DFT results

At the r²SCAN level, rhombohedral Ag$_3$Bi$_2$Cs$_2$Rb (No. 166) shows a density of 5.93 g/cm³, an energy above competing phases of 27 meV/atom and a cohesive energy of 2.23 eV/atom.
At the r²SCAN level, a (100)-oriented surface of cubic Mg$_3$NSb (No. 221) shows a surface energy of 1.03 J/m2.
At the r²SCAN level, Ti2RuO (Pmm2) shows a formation energy of -1.73 eV/atom.
At the HSE06 level, tetragonal Ba$_2$FMn$_2$O$_{11}$SbSr$_2$Ta (No. 80) shows a mean altermagnetic splitting in HSE06 of 0.319 eV.
According to r²SCAN, trigonal Ag$_3$O (No. 164) has a formation energy of 0.00 eV/atom.
At the r²SCAN level, triclinic C$_8$Ca$_5$Fe$_2$O$_{24}$ (No. 1) shows a net magnetic moment of 0.00 μB/atom.
At the r2SCAN+rVV10 level, tetragonal Co$_2$La$_2$S$_5$ (No. 115) shows a volume of 22.3 Å³/atom.
At the r²SCAN level, monoclinic Ba$_2$CuInS$_4$ (No. 11) shows a calculated least direct gap of 0.34 eV.
At the r2SCAN+U level, orthorhombic LiO$_4$VY (No. 26) shows a density of 4.84 g/cm³ and an energy above competing phases of 122 meV/atom.
According to r²SCAN, monoclinic NbO$_6$SrV (No. 5) has a volume of 13.8 Å³/atom.
According to diffusion Monte Carlo on cohesion (with LDA's fixed nodes, against r2SCAN+rVV10), rhombohedral As$_3$B$_{24}$P (No. 160) has a correction by diffusion Monte Carlo to the cohesive energy of -0.28 eV per atom.
According to r²SCAN, MnGa2Si3 (P2) has a formation energy of 0.02 eV/atom.